DFT results

Within DFT (r2SCAN), an O vacancy holding one H (charge 0; as H on metal; the missing O was bonded to 2 In and 1 Ga; nearest metals In at 2.0 Å, Zn at 2.2 Å, Zn at 2.6 Å, Zn at 2.7 Å and Ga at 2.9 Å) in amorphous InGaZnO4 generated with a cooling rate of 270 K/ps (remark: not checked against measurements; a learned potential made the glass; it may ionize in a larger cell) is found to have a standard deviation of the full EPR spectrum due to In, Ga and H hyperfine splittings of 613.4 mT, a root-mean-square width of the entire electron spin resonance spectrum arising from indium, gallium and hydrogen hyperfine interactions (neglecting the nucleus that broadens it most) of 15.2 mT and a normalized participation ratio of the spin density (~170-atom cell) of 0.031.
Within r²SCAN+rVV10, TiCl4 on clean 4H-SiC(11-20) (molecularly adsorbed at 0.93 per nm²) is found to have a net charge of the adsorbed species by Bader partitioning of -0.54 e and a vacuum level shift upon adsorption of -0.06 eV.
Within HSE06 on r²SCAN geometries, a Zn atom (bonded to 5 O; 2.81 Å from the defect) at an O vacancy holding one H (charge -1; as H on metal; the missing O was bonded to 1 In and 3 Zn; nearest metals Zn at 1.6 Å, Zn at 1.8 Å, In at 2.0 Å, Zn at 2.2 Å and Zn at 3.1 Å) in amorphous multicomponent oxide with In, Ga and Zn cations in a mole ratio of 5:1:6 (remark: such values missed their lab check; a learned potential made the glass; it may ionize in a larger cell; metals trap two of the electrons, and in HSE06 such forms are almost never as stable as charge +1) is found to have a zinc-67 quadrupolar coupling C_Q of 28.5 MHz.
An H atom (neighbours Ga at 1.56 Å (which has 2 O), Ga at 1.96 Å (4 O); nearest O at 2.30 and 2.50 Å) at an O vacancy holding one H (charge 0; as H on metal; the missing O was bonded to 1 Ga and 2 Zn; nearest metals Ga at 1.6 Å, Zn at 1.7 Å, Zn at 2.3 Å, Ga at 3.2 Å and Ga at 3.4 Å) in amorphous Ga-Zn oxide (Ga:Zn = 1:1) was studied in LAK on r²SCAN geometries (remark: a learned potential made the glass; this form is never the stable one in HSE06), where its local s spin magnetization inside the PAW sphere equals 0.037 electrons.
Within scalar-relativistic r²SCAN, an isolated S⁰–Lu⁰ atom pair (spin treatment: unrestricted, state: lowest found) is found to have a S² expectation value at an internuclear distance of 0.25 Å of 3.76, a S² expectation value at an internuclear distance of 0.3 Å of 0.77, a S² expectation value at an internuclear distance of 0.35 Å of 0.76, a S² expectation value at an internuclear distance of 0.4 Å of 0.75, a S² expectation value at an internuclear distance of 0.45 Å of 0.75 and a S² expectation value at an internuclear distance of 0.5 Å of 0.75.
Within LC-ωPBE-D3(BJ)/SMD//B3LYP-D4 with no outer waters, the aqueous conversion of [CrF4(OH)(H2O)]²⁻ (octahedral, quartet) to [CrF4(OH)]²⁻ (square pyramidal, quartet) (equation balanced using liquid H2O) (remark: not checked against measurements) is found to have a change in standard Gibbs free energy at 25 °C of 17.7 kJ mol⁻¹.
Within r²SCAN+rVV10, polar orthorhombic (Pca21) Hf0.5Zr0.5O2 with Al on 6.25% of the cation sites, Gd on 6.25% of the cation sites and compensating vacancies on 3.12% of the O sites (stress-free, one quasi-random Hf14Zr14Al2Gd2O62 cell) is found to have an effective coordination number of Gd of 6.3, an average bond length of Gd of 2.300 Å, an effective coordination number of O of 3.2 and an average bond length of O of 2.116 Å.
Within HSE06-D3(BJ)//r²SCAN+rVV10, the etch step (*O)2SiF2 + HF(g) + H2O(g) → (*O)SiF3 + *OH + H2O(g) (HF breaking the Si-O back bond, with H2O as the proton's relay) on OH-covered amorphous SiO2 (4.1 nm⁻²) (initial Si site coordination: 2 F at 1.58/1.58 Å + 2 O at 1.59/1.61 Å, A_cell = 1.45 nm²) (remark: not checked against measurements; one patch of a glass that a learned potential made; one site of one small amorphous model; the reference surface relaxed to a lower form; the surface is metastable, as it has a lower form) is found to have a co-adsorption energy of both molecules before reaction (negative if bound) of -1.21 eV, an overall reaction energy, separated reactants to separated products of -0.31 eV, a reaction energy from the separated reactants to the separated products, at the best site found of -0.48 eV and an energy change from the separated reactants to the products as adsorbed, desorption not included of -1.01 eV.
Within DFT (r2SCAN), an O atom (bonded to 1 In, 1 Ga and 2 Zn; 2.86 Å from the defect) at an O vacancy holding one H (charge -1; as H on metal; the missing O was bonded to 1 In, 1 Ga and 1 Zn; nearest metals Ga at 1.8 Å, Zn at 2.0 Å, In at 2.5 Å, Zn at 3.0 Å and Zn at 3.3 Å) in amorphous multicomponent oxide with In, Ga and Zn cations in a mole ratio of 2:1:2 (remark: not checked against measurements; a learned potential made the glass; it may ionize in a larger cell; metals trap two of the electrons, and in HSE06 such forms are almost never as stable as charge +1; includes a lasting rearrangement of the glass; without the cell's charged background, about 0.2 eV higher per unit of positive charge; with the core hole its sign may differ) is found to have an O 1s binding energy shift without final-state effects, relative to the O average in the defect-free film of 0.36 eV and an O 1s binding energy shift without final-state effects, relative to the same atom in the absence of the defect of 0.21 eV.
An O atom (bonded to 2 In and 2 Ga; 3.64 Å from the defect) at interstitial H (charge -1; as H on metal; nearest metals In at 1.8 Å, In at 2.0 Å, Ga at 2.8 Å, In at 3.0 Å and Ga at 3.1 Å) in amorphous oxide of In and Ga in the atomic ratio 3:1 was studied in DFT (r2SCAN) (remark: such values missed their lab check; a learned potential made the glass; usually not the lowest form at this charge), where its C_Q(¹⁷O) equals -1.89 MHz and its quadrupolar asymmetry parameter η_Q equals 0.71.
the gas-phase dissociation c-C5F10⁺ → C5F9⁺ (SMILES F[C]1C(F)(F)C(F)(F)C(F)(F)C1(F)F) + F (parent molecule: decafluorocyclopentane) was studied in ωB97M-V//ωB97X-D3(BJ) (remark: not checked against measurements), where its ΔE of dissociation at 0 K equals 3.08 eV.
a shorted capacitor of tetragonal (P4mm) PbTiO3 (001) between Ir-ended IrAl(001) electrodes (17 cation planes thick, ending in TiO2, CsCl-type IrAl strained to fit the film, abrupt single-domain model, at the interface that the polarization points toward) was studied in r²SCAN+rVV10 (remark: not checked against measurements; the electrode is strained by up to 8.3%), where its interlayer spacing between the last cation layer of the film and the first electrode layer equals 1.89 Å, its electrode rumpling (first atomic layer) equals 0.00 Å, its net Bader charge on the half of the electrode adjacent to the interface equals -1.05 e/nm², its mean Bader charge on the outermost oxygen atoms of the film equals -1.18 e and its maximum height of the film's O atoms above its outermost cation plane equals -0.31 Å.
Within rev-vdW-DF2, the reaction cyclo[CH2CH2CH2CHCHCH]* → chd* + H* on Si-terminated tetragonal MoSi2(112) (chd: 1,3-cyclohexadiene) (remark: the barrier may be too low, as DFT didn't follow the whole path) is found to have a breaking C-H bond distance at the TS of 1.84 Å, a rigid-slab imaginary frequency at the first-order saddle point, given as a positive number of 328 cm-1, a q_Bader(ads) at the TS of -0.84 e and a change in forward activation energy on including zero-point energy of -0.17 eV.
Within transition-state theory on HSE06-D3(BJ)//r²SCAN+rVV10, the reaction Si-H* + Ru(EtCp)2 → Si-Ru(EtCp)* + EtCpH (Ru(EtCp)2 = bis(ethylcyclopentadienyl)ruthenium) at a full inhibitor layer of butylphosphonic acid (bound by BuPO3H2 + H* → PC4H10O3* + H2; 5.1 per nm²) on H-passivated Si(100)-2×1 with each dimer atom bonded to one H (at a gas pressure of 10 Pa, in a 1.18 nm² simulation cell) (remark: not checked against measurements; a surface atom is drawn up, over an unknown barrier; from a constrained structure, not a true saddle; its electronic state is in doubt; other bonds change too; the final products' energy is unknown; with estimated vibrations) is found to have a log10 of the site-normalised net rate (s⁻¹) at 150 °C, parallel reactions not considered of -76.1, a log10 of the site-normalised net rate (s⁻¹) at 250 °C, parallel reactions not considered of -62.1 and a log10 of the site-normalised net rate (s⁻¹) at 350 °C, parallel reactions not considered of -52.6.
an isolated N⁰–La⁰ atom pair (most stable electronic state found) was studied in scalar-relativistic r²SCAN, where its HOMO level at 0.5 Å separation equals -1.86 eV, its HOMO level at 0.6 Å separation equals -3.64 eV, its HOMO level at 0.7 Å separation equals -3.41 eV, its HOMO level at 0.8 Å separation equals -2.22 eV, its HOMO level at 0.9 Å separation equals -2.81 eV and its HOMO level at 1 Å separation equals -2.52 eV.
one Pd atom on a free-standing 1H-WSe2 monolayer with an Se tetravacancy, two adjacent sites vacant in both the top and bottom faces was studied in RPBE on r²SCAN+rVV10 geometries (remark: not checked against measurements; leaving the opening costs more), where its out-of-plane migration barrier through the layer from the landing site equals 1.84 eV.
Within DFT (r2SCAN), a Ga atom (bonded to 5 O at 1.88 to 2.01 Å) in amorphous multicomponent oxide with In, Ga and Zn cations in a mole ratio of 3:1:1 (sample 3, generated by quenching, no defect introduced) (remark: such values missed their lab check; a learned potential made the glass) is found to have a ⁷¹Ga NMR quadrupolar coupling parameter C_Q of -11.4 MHz and a quadrupolar asymmetry parameter η_Q of 0.70.
Within PBE0-D3(BJ), the gas-phase reaction Sn(NMe2)4 + NH3 → Sn(NH2)(NMe2)3 + HNMe2 (remark: not checked against measurements; the barrier from the reactants' complex may be much higher) is found to have a one-step activation enthalpy at 298 K relative to the separated reactants of 25.1 kJ mol⁻¹ and an entropy change from separated reactants to the transition state of one step (298 K, 1 bar) of -151 J/(mol K).
defective monoclinic HfO2 (P21/c) containing non-charge-compensated O vacancies, 3.12% of O sites (epitaxially constrained to the polar phase's -2% biaxially strained (111) plane, in its own most stable orientation, Hf32O62 cell) was studied in r²SCAN+rVV10 (remark: not checked against measurements; the monoclinic phase is strongly distorted), where its pseudocubic short-axis length equals 5.017 Å, its pseudocubic lattice parameter b_pc, with a_pc ≤ b_pc ≤ c_pc equals 5.137 Å and its length of the longest pseudocubic cell edge equals 5.320 Å.
Within harmonic transition-state theory on optB88-vdW//rev-vdW-DF2, the reaction SiH2OC(CH3)(CHC(CH3)(O))* → acac* + SiH2* on Sc/Si-terminated ScSi(010) (axes c < a < b) (acac: acetylacetonate) (remark: the same calculation in rev-vdW-DF2 missed its lab check on barriers; the program warned about an electronic state) is found to have a log10 of the forward rate constant in s⁻¹ at 200 °C of 9.1, a log10 of the forward rate constant in s⁻¹ at 300 °C of 9.8, a log10 of the forward rate constant in s⁻¹ at 400 °C of 10.3 and a 300 °C reverse rate constant per site at unit coverages, log10(k/s⁻¹) of 5.3.
Within DFT (r2SCAN), Ga on Al's site in wurtzite AlN [P63mc] (neutral) is found to have an on-site IFC of Ga (softest axis) of 18.9 eV/Å², a Ga self-force constant in the principal direction of intermediate stiffness of 20.6 eV/Å² and an on-site spring constant k_max of gallium in the direction of greatest stiffness of 20.6 eV/Å².
Ir(acac)3 adsorbed on bare Ir(111) (molecularly adsorbed at 0.63 per nm²) was studied in vdW-DF2, where its min. d(O–Ir), adsorbate O to surface Ir equals 2.10 Å.
Within DFT (r2SCAN), Se on O's site in alpha-Al2O3 [R-3c] (net spin 1 μB at charge +1 and 0 μB at charge 0) (remark: one charge is never the lowest (negative U)) is found to have a configuration-coordinate difference ΔQ between the q = +1 and q = 0 equilibrium geometries of 1.29 amu^½ Å and a maximum displacement of any atom between the q = +1 and q = 0 geometries of 0.13 Å.
Within r²SCAN+rVV10, the reaction O-H* + MoO2(acac)2 → O-MoO(OH)(acac)2* (MoO2(acac)2 = bis(acetylacetonato)dioxomolybdenum) on amorphous TiO2 with 4.1×10¹⁴ OH/cm² (1.46 nm² supercell) (remark: one patch of a glass that a learned potential made) is found to have a q_B(reacting H, TS) from Bader charge analysis of 0.62 e and a q_B(reacting Mo, TS) from Bader charge analysis of 2.79 e.
Within r²SCAN+rVV10, vacancy-compensated Sr-doped Pca2₁ ZrO2, Sr on 3.12% of cation sites and vacancies on 1.56% of O sites (film orientation (001), biaxial strain -3%, one Zr31SrO63 SQS, switching path: uniform, polar ↔ spacer layer swap) (remark: this method missed its lab check; real films switch at far lower fields) is found to have a homogeneous-switching coercive field from the path's steepest slope, forward of 10.0 MV/cm and a theoretical intrinsic coercivity from the steepest slope of the polarization-reversal path, backward of 7.9 MV/cm.
monoclinic (P21/c) ZrO2 with La on 6.25% of the cation sites, Al on 6.25% of the cation sites and compensating vacancies on 3.12% of the O sites (stress-free, one quasi-random Zr28La2Al2O62 cell) was studied in r²SCAN+rVV10, where its density (ρ) equals 5.737 g/cm³ and its effective polar-mode frequency equals 331 cm-1.
Within r²SCAN+rVV10, a gain peak (mostly the symmetric Si-H stretch of SiH2 bonded to Ge and Si) in the infrared difference spectrum (after less before, reacting groups only, field normal to the surface, 20 cm-1 line width) of the step Si2H6(g) → Si2H5* + H* (at neighbouring atoms of two dimers in one row (bare Ge and bare Ge)) on (2×1) reconstruction of clean Ge(001) (cell area 2.6 nm²) (remark: not checked against measurements; this method's intensities are noisy on Si and Ge, and weak ones by twofold or more; the product may have lower forms) is found to have a height-matched single-line IR intensity gained per simulation cell of 16 km/mol.
the aqueous cleavage of the Ge-Ge bond of GeH3-GeH3 (a cluster model of germanium) by F⁻ (explicit solvation by 3 extra waters, 1 molar etchant, direct channel, not via an adduct) was studied in LC-ωPBE-D3(BJ)/SMD//B3LYP-D4 (remark: this method missed its lab check; the change with temperature is unreliable; ωB97M-V's barriers for Ge and SiGe are far above those from measured etch rates), where its log10(k_Eyring/s⁻¹) per bond at 80 °C with 1 mol/L etchant equals -13.0.
The reaction MoO2Cl2 → MoO2Cl* + Cl* at a full inhibitor layer of hexamethyldisilazane (bound by SiMe3(NHSiMe3) → SiC3H10N* + SiC3H9*; 1.3 per nm²), less one molecule per cell, on bare Mo(110) slab (at a gas pressure of 10 Pa, in a 1.54 nm² simulation cell) was studied in transition-state theory on rev-vdW-DF2//r²SCAN+rVV10 (remark: not checked against measurements; an upper limit; with estimated vibrations), where its log10 of the site-normalised net rate (s⁻¹) at 250 °C, parallel reactions not considered equals 4.2, its log10 of the site-normalised net rate (s⁻¹) at 400 °C, parallel reactions not considered equals 4.2 and its log10 of the site-normalised net rate (s⁻¹) at 550 °C, parallel reactions not considered equals 4.1.
Within transition-state theory on r²SCAN+rVV10, the reaction C4H12NOSi* + H* → C4H13NOSi at a full inhibitor layer of bis(dimethylamino)dimethylsilane (bound by SiMe2(NMe2)2 + H* → SiC4H12N* + C2H7N; 3.1 per nm²) on amorphous Ta2O5 with 4.7×10¹⁴ OH/cm² (1.27 nm² supercell) (remark: this method missed its lab check on layers' densities and losses; one patch of a glass that a learned potential made; the loss may only thin the layer; the slab has a lower form) is found to have a log10 of the site-normalised net rate (s⁻¹) at 150 °C, parallel reactions not considered of -4.2, a log10 of the site-normalised net rate (s⁻¹) at 250 °C, parallel reactions not considered of 0.6, a log10 of the site-normalised net rate (s⁻¹) at 350 °C, parallel reactions not considered of 3.7 and a log10 of the site-normalised net rate (s⁻¹) at 450 °C, parallel reactions not considered of 6.0.
Carbon replacing oxygen in hexagonal lanthanum oxide (charge -1, spin 1/2, on the O site with 6 La at a mean 2.73 Å, about D3d symmetry, nucleus: O with 4 La at 2.35 to 2.43 Å, 5.07 Å from the atom with the most spin, mean of 6 alike) was studied in r²SCAN on HSE06 geometries (remark: in a test radical the isotropic part was over 25% off the all-electron value), where its ¹⁷O isotropic hyperfine coupling constant equals -3.26 MHz and its A_dip(¹⁷O) (A∥ = A_iso + 2A_dip) equals -0.99 MHz.
the aqueous cleavage of the Si-C bond of Si(OH)3-CH2SiH3 (a cluster model of SiC or SiCO) by OH⁻ (4 further explicit waters, etchant at 1 mol/L, associative path) was studied in ωB97M-V/C-PCM//B3LYP-D4 (remark: this method missed its lab check), where its G(reactant complex) − G(separated reactants) at 25 °C equals -15.0 kJ mol⁻¹, its relative Gibbs energy of TS1 (Si-O bond forming and H transfer, 25 °C, separated reactants taken as zero) equals 47.0 kJ mol⁻¹, its free energy ΔG of the reaction intermediate referenced to infinitely separated reactants (adduct, 25 °C) equals 27.5 kJ mol⁻¹, its Gibbs energy at 25 °C of the second transition state, where the Si–C bond is cleaved and hydrogen is transferred, referenced to infinitely separated reactants equals 85.8 kJ mol⁻¹ and its Gibbs energy ΔG of the post-reactive complex relative to the reactants at infinite separation (25 °C) equals -85.3 kJ mol⁻¹.